Calculated properties

Crystal, Symmetry, Method, Bulk modulus [GPa]
Ca2PtGe, P21/m, r²SCAN, 53
C8H5BrO4, P-1, r²SCAN+rVV10, 19
Zr₃RhPt₂Al₃, P6̄2m, r²SCAN, 164
ZrAgIn, P6̄m2, r²SCAN, 102
ScMnCo2C, P4/mmm, r²SCAN, 134
Fe₂Co₃Ga, P3̄m1, r²SCAN, 209
ScMn₆P₄, P6̄m2, r²SCAN, 119
Ir₂Ga₃, P3̄m1, r²SCAN, 188
C₉H₁₁Cl₂NO₂, C2/m, r²SCAN+rVV10, 12
Ba4ZrTi3O12, R-3m, r²SCAN, 138
BaRhIrAs₂, I4̄m2, r²SCAN, 91
bichromate of potash, C2/c, r²SCAN, 24